orthorhombic Ga₂Al₃P₄As (#44), (010) slab, 3.9 Å thick film; PET-OMat-S+D3(BJ) (machine-learned potential); specific surface energy 0.87 J/m²
trigonal Ti₂Ru₃Ga (#164), (101̄0) slab, 11.1 Å thick film; rev-vdW-DF2 (remark: doubtful: it includes the strain energy of another functional's geometry); specific surface energy 2.77 J/m²
tetragonal Ti₃Au₅ (#123), (110) slab, 4.8 Å thick film; HISS (remark: doubtful: it includes the strain energy of another functional's geometry); specific surface energy 1.13 J/m²
Hf3C2N (P-3m1), (10-10) surface, 5.6 Å film; r²SCAN+SOC (remark: doubtful: it includes the strain energy of another functional's geometry); specific surface energy 4.04 J/m²
monoclinic aluminum telluride (#9), (010) slab, 19.0 Å thick film; DFT (LDA) (remark: doubtful: it includes the strain energy of another functional's geometry); specific surface energy 0.45 J/m²
BaLaNO (R3m), (11-20) surface, 5.7 Å film; vdW-DF (remark: doubtful: it includes the strain energy of another functional's geometry); specific surface energy 1.30 J/m²
cubic MgLa₂Al (#225), (110) slab, 10.8 Å thick film; DFT-HSE06 (remark: doubtful: it includes the strain energy of another functional's geometry); specific surface energy 0.90 J/m²
rhombohedral Cd₂Zn₂S₃Se (#160), (112̄0) slab, 10.0 Å thick film; SevenNet-0 (machine-learned potential); specific surface energy 0.34 J/m²
cubic UGe₃ (#221), (111) slab, 7.2 Å thick film; DFT-PBEsol; specific surface energy 1.38 J/m²
Mn2Co2SiGe (P-6m2), (11-20) surface, 4.0 Å film; DFT-r2SCAN (remark: doubtful: it includes the strain energy of another functional's geometry); specific surface energy 1.61 J/m²
BaAu2Sn (R-3m), (11-20) surface, 11.9 Å film; DFT-PBEsol; specific surface energy 0.65 J/m²
LaPdGa2Si (Imm2), (100) surface, 4.2 Å film; PET-MAD-S 1.6 (machine-learned potential); specific surface energy 1.15 J/m²
InSn3Bi (P21/m), (001) surface, 8.7 Å film; DFT-r2SCAN (remark: doubtful: it includes the strain energy of another functional's geometry); specific surface energy 0.25 J/m²
monoclinic Au₂Ag₈In (#12), (001) slab, 6.2 Å thick film; AM05 (remark: doubtful: it includes the strain energy of another functional's geometry); specific surface energy 1.40 J/m²
monoclinic Sr₂SnO₂S₂ (#12), (010) slab, 7.6 Å thick film; DFT-PBEsol; specific surface energy 0.77 J/m²
trigonal TaCrN (#157), (101̄0) slab, 17.5 Å thick film; r²SCAN+rVV10 (remark: doubtful: it includes the strain energy of another functional's geometry); specific surface energy 2.97 J/m²